Q: What does LDA give for a neutral vacant As site (next to 1 Al and 3 In) in triclinic Al₂As₃In₆P₅ (P1, #1) (32-site supercell, all Δμ = 0 relative to the elemental phases) (remark: doubtful: it includes the strain energy of another functional's geometry)?
A: The defect formation energy is 3.0 eV.

Task: estimate the r2SCAN result for a neutral vacant Ru site in tetragonal Pd₂RuSc₃ (P4/mmm, #123) (24-site supercell, all Δμ = 0 relative to the elemental phases).
Answer: defect formation energy 1.9 eV

Task: estimate the vdW-DF2 result for a neutral Sc-on-Rh antisite in ScNbRuRh (F-43m) (32-atom cell, from the pure elements) (remark: doubtful: it includes the strain energy of another functional's geometry).
Answer: defect formation energy 2.1 eV

Task: estimate the r2SCAN+D3(BJ) result for a neutral vacant Se site (3-fold site) in monoclinic P₂Se₄Zr₅ (C2/m, #12) (33-site supercell, all Δμ = 0 relative to the elemental phases).
Answer: defect formation energy 3.2 eV